We ran PET-MAD-S 1.6 (machine-learned potential) on tetragonal SrAl4 (I4/mmm, tetragonal) (-3% [001] uniaxial strain) and found that its lowest optical phonon frequency at Γ (imaginary shown as negative) is 80.24 cm^-1. We ran SevenNet-0 (machine-learned potential) on PbHg2ZnTe4 (Pmm2) and found that its lowest optical phonon frequency at Γ (imaginary shown as negative) is 17.08 cm^-1. We ran PBE on orthorhombic PtAuSn8 (C222, orthorhombic) and found that its lowest optical phonon frequency at Γ (imaginary shown as negative) is 37.09 cm^-1. When cubic Li2AgAl (F-43m, cubic) is calculated with rev-vdW-DF2, the lowest optical phonon frequency at Γ (imaginary shown as negative) is 170.1 cm^-1. When trigonal Sn2GeC (P3m1, trigonal) is calculated with PET-OMAD-S (machine-learned potential), the lowest optical phonon frequency at Γ (imaginary shown as negative) is 57.53 cm^-1. We ran PET-OMat-S (machine-learned potential) on an isolated sheet of InGaTe2 and found that its lowest optical phonon frequency at Γ (imaginary shown as negative) is 36.86 cm^-1. We ran MACE-MPA-0 (machine-learned potential) on rhombohedral Li2BiNbO6 (R3, rhombohedral) and found that its lowest optical phonon frequency at Γ (imaginary shown as negative) is 101.5 cm^-1. We ran PBE on cubic Pb2AlTaO6 (Fm-3m, cubic) and found that its lowest optical phonon frequency at Γ (imaginary shown as negative) is 24.94 cm^-1. When tetragonal MnFe2Pd9 (P4/mmm, tetragonal) is calculated with MACE-MPA-0 (machine-learned potential), the lowest optical phonon frequency at Γ (imaginary shown as negative) is 75.34 cm^-1. When hexagonal CaFCl (P6_3/mmc, hexagonal) ((11-20) biaxial strain, ε = +2%) is calculated with r2SCAN, the lowest optical phonon frequency at Γ (imaginary shown as negative) is 58.59 cm^-1, the average high-frequency dielectric constant is 2.768 and the orientationally averaged refractive index in the long-wavelength limit is 1.664. Experiment gives unstrained CaFCl (phase not stated) a refractive index of 1.635 (at 589 nm, least principal value). We ran PBEsol on rhombohedral CdZn3S3Se (R3m, rhombohedral) (-1.5% [0001] uniaxial strain) and found that its lowest optical phonon frequency at Γ (imaginary shown as negative) is 59.55 cm^-1, its average high-frequency dielectric constant is 6.506 and its orientationally averaged refractive index in the long-wavelength limit is 2.551. When monoclinic Co2Ni2GeSi3 (Pm, monoclinic) is calculated with GFN1-xTB (tight binding), the lowest optical phonon frequency at Γ (imaginary shown as negative) is 100.0 cm^-1. We ran MACE-MPA-0 (machine-learned potential) on an isolated sheet of bismuth telluroiodide (ε_biax = +1% in plane) and found that its lowest optical phonon frequency at Γ (imaginary shown as negative) is 63.25 cm^-1. We ran LDA on L21-TiNi2Al and found that its lowest optical phonon frequency at Γ (imaginary shown as negative) is 119.1 cm^-1. We ran PET-MAD-S 1.6 (machine-learned potential) on hexagonal NbCu5 (P6_322, hexagonal) and found that its lowest optical phonon frequency at Γ (imaginary shown as negative) is 37.60 cm^-1. When orthorhombic HfSnO4 (Cmmm, orthorhombic) (-1% [010] uniaxial strain) is calculated with PBE, the lowest optical phonon frequency at Γ (imaginary shown as negative) is 114.9 cm^-1. When monoclinic As2GaN3 (Pm, monoclinic) is calculated with PET-MAD-S 1.6 (machine-learned potential), the lowest optical phonon frequency at Γ (imaginary shown as negative) is 75.74 cm^-1. When CaTiO3 (Amm2) is calculated with PBE, the lowest optical phonon frequency at Γ (imaginary shown as negative) is 28.97 cm^-1, the average high-frequency dielectric constant is 5.551 and the orientationally averaged refractive index in the long-wavelength limit is 2.356. As measured, CaTiO3 (Pnma) has an electronic permittivity of 6 (square of refractive index) and a refractive index of 2.35 (average index). We ran PBE on an isolated sheet of zirconium disulfide and found that its lowest optical phonon frequency at Γ (imaginary shown as negative) is 145.7 cm^-1. When rhombohedral MgZnO2 (R-3m, rhombohedral) (-2% [1-100] uniaxial strain) is calculated with rigid-ion Morse (force field), the lowest optical phonon frequency at Γ (imaginary shown as negative) is 192.4 cm^-1. We ran PBEsol on tetragonal NiAg2Zn (P4/mmm, tetragonal) and found that its lowest optical phonon frequency at Γ (imaginary shown as negative) is 104.6 cm^-1. We ran PBEsol on NbP (I41md) and found that its lowest optical phonon frequency at Γ (imaginary shown as negative) is 187.1 cm^-1. When monoclinic CuPt2FeO4 (C2/m, monoclinic) is calculated with PET-OMat-S (machine-learned potential) (remark: doubtful: it relaxed to a cell whose proportions differ from the given one's by over 8%), the lowest optical phonon frequency at Γ (imaginary shown as negative) is 70.69 cm^-1. We ran PBE on orthorhombic In2AlSbAs2 (Imm2, orthorhombic) and found that its lowest optical phonon frequency at Γ (imaginary shown as negative) is 45.29 cm^-1.